First-principles data

DFT-r2SCAN gives ordered CuAl₀.₅In₀.₅O₂ (R3̄m) a V/N of 11.8 Å³/atom.
PET-MAD-S 1.6 (machine-learned potential) predicts that rhombohedral perovskite lanthanum gallate (+5.4% shear strain between [0001] and [1-100]) has a total energy per atom referenced to zero strain of 7.901 meV atom⁻¹ and a tangential stress of 4.190 GPa.
rMS-RPBEl gives Ta₂CoZn (P4/mmm) a theoretical energy band gap of 0.00 eV.
vdW-DF2 gives TaVS₄ (C2/m) a theoretical energy band gap of 0.00 eV.